When a surface O atom (bonded to 2 Hf, and to C of the adsorbate; 0.6 Å below the adsorbate-free surface's top heavy atom) beside intact adsorbed hexafluorobutadiene on hydroxylated m-HfO2(-111) slab with 2.3 singly coordinated and 2.3 bridge-bonded OH groups per nm² of surface (adsorbed at an areal density of 0.76/nm²) is calculated with r2SCAN+rVV10 (remark: a bond of the surface opens), the shortest bond length O-Hf is 2.13 Å, the longest bond length O-Hf is 2.26 Å and the bond length O-C (to the adsorbate) is 1.34 Å.